## NiVO4 (space group C2/c)
r2SCAN+U results
bulk modulus B: 92 GPa

## Ba7CoV6O21Cl4 (space group Cmcm)
r2SCAN+U results
bulk modulus B: 64 GPa

## CoZr4(AsO4)6 (space group Pc)
r2SCAN+U results
bulk modulus B: 40 GPa

## Ag2MgGeS4 (space group I-42m)
r2SCAN meta-GGA results
bulk modulus B: 61 GPa

## Ba2IrO3 (space group Immm)
r2SCAN meta-GGA results
bulk modulus B: 109 GPa

## Co15Ga16Sn (space group Fm-3m)
r2SCAN meta-GGA results
bulk modulus B: 166 GPa

## KCuIn2S4 (space group I-42m)
DFT (PBEsol) results
bulk modulus B: 52 GPa

## ScOs5Al7 (space group I4mm)
r2SCAN meta-GGA results
bulk modulus B: 202 GPa

## RaBa12O6(O2)7 (space group I4/mmm)
r2SCAN meta-GGA results
bulk modulus B: 74 GPa

## CsLa3SnTe3 (space group P2_1/m)
r2SCAN meta-GGA results
bulk modulus B: 35 GPa

## Tm2YSiO5N (space group Cc)
r2SCAN meta-GGA results
bulk modulus B: 156 GPa

## Se8S (space group C2)
r2SCAN+rVV10 results
bulk modulus B: 20 GPa

## Cu3Ga4Se8 (space group Pm)
r2SCAN+rVV10 results
bulk modulus B: 57 GPa

## Mg9PtAu6 (space group Pm-3m)
r2SCAN meta-GGA results
bulk modulus B: 86 GPa

## Hf11Al3B16 (space group P-6m2)
r2SCAN meta-GGA results
bulk modulus B: 197 GPa

## LaMn2AuTe2O12 (space group P-1)
r2SCAN+U results
bulk modulus B: 70 GPa